Calculated properties

compound, symmetry, functional, result
MnCs2Br2Cl4, I4/mmm, r2SCAN+U+rVV10, volume 29.9 Å³ per atom
CsCoRhF6 (cesium cobalt rhodium fluoride), Imma, r2SCAN+U, mean electron effective mass 2.90 electron masses
V2Ni3Ru3, Pmmm, r2SCAN meta-GGA, bulk modulus 268 GPa
CrTl3Sb2Se6, C2/m, r2SCAN+rVV10 shifted to the HSE06 gap, refractive index at 589 nm (at 41° from c) 4.85; refractive index at 589 nm (along b) 5.02; refractive index at 589 nm (at 24° from a) 5.21
Sc2MgPd9, P4/mmm, r2SCAN meta-GGA, mean Bader basin volume (Sc) 9.8 Å³; mean Bader basin volume (Mg) 5.5 Å³; mean Bader basin volume (Pd) 17.9 Å³
La4Cu intermetallic, I4/m, r2SCAN meta-GGA, formation energy -0.06 eV per atom
AlVO4 (aluminum vanadium oxide), Pnc2, r2SCAN meta-GGA, "electrons per atom (filled shells, Al 3p) 0.6; band centre from the valence band top (filled shells, Al 3p) -4.22 eV; electrons per atom (filled shells, V 3d) 2.8; band centre from the valence band top (filled shells, V 3d) -3.89 eV; electrons per atom (filled shells, O 2p) 4.9; band centre from the valence band top (filled shells, O 2p) -2.94 eV"
K2CdPH, P21/m, r2SCAN meta-GGA, mean electron effective mass 0.37 electron masses